Computed values

* Ba6Er2Ga4O15 (P2/c): r2SCAN electron effective mass m* along a direction tilted 4° from the reciprocal axis a* 0.39 mₑ, conduction-band effective mass along b 0.53 mₑ, electron m* at 4° relative to the c axis 0.60 mₑ
* NaMgAsO4 (I-4): r2SCAN electron effective mass in the ab plane 0.50 mₑ, effective electron mass in the c direction 0.47 mₑ
* C4H10N3O5P (P-1): r²SCAN+rVV10 effective mass of electrons at an angle of 6° to the crystallographic b axis 1.7 mₑ, electron effective mass m_e* along the a direction 6.2 mₑ
* SrLaAgTe2Se (Cmcm): r²SCAN+rVV10 electron effective mass m_e* along the a direction 0.46 mₑ, conduction-band effective mass along b 0.85 mₑ, effective electron mass in the c direction 1.1 mₑ
* Li3Tb2ErSe6 (C2/m): r2SCAN conduction-band effective mass along b 0.41 mₑ, electron effective mass m_e* along the a direction 0.41 mₑ, effective electron mass along c* 0.54 mₑ
* Sr5As3H (P6_3/mcm): r²SCAN+rVV10 electron effective mass in the ab plane 1.2 mₑ, effective electron mass in the c direction 0.47 mₑ
* FeSbSe (P2_1/c): r2SCAN effective electron mass in the c direction 1.8 mₑ, conduction-band effective mass along b 4.3 mₑ, effective mass of electrons normal to the (100) plane 5.8 mₑ
* C14H16N4S2Si (P-1): r²SCAN+rVV10 m_e* at 20° from the (010) plane normal 3.6 mₑ, electron effective mass in a direction tilted 14 degrees from the a axis 4.3 mₑ, effective electron mass along c* 49 mₑ
* RbK2IF8 (I-4m2): r2SCAN electron effective mass in the ab plane 3.1 mₑ, effective electron mass in the c direction 4.3 mₑ
* Rb2Na2GeS4 (C2/c): r²SCAN+rVV10 electron effective mass in a direction tilted 5 degrees from the a axis 0.33 mₑ, effective electron mass at 5° to the ab-plane normal 0.45 mₑ, conduction-band effective mass along b 0.52 mₑ
* Ag6PdF8 (P-31m): r2SCAN electron effective mass in the ab plane 0.42 mₑ, effective electron mass in the c direction 0.53 mₑ
* K3Mg2Br7 (Cmmm): r²SCAN+rVV10 electron effective mass m_e* along the a direction 0.33 mₑ, effective electron mass in the c direction 0.33 mₑ, conduction-band effective mass along b 0.67 mₑ